With DFT (LDA), we obtain for ordered Sr$_{2.5}$Ca$_{0.5}$Sn$_{5}$ [Amm2, #38] (remark: doubtful: it includes the strain energy of another functional's geometry) an energy of mixing from Sr3Sn5 and Ca3Sn5 in the Cmcm structure of -0.170 meV/atom.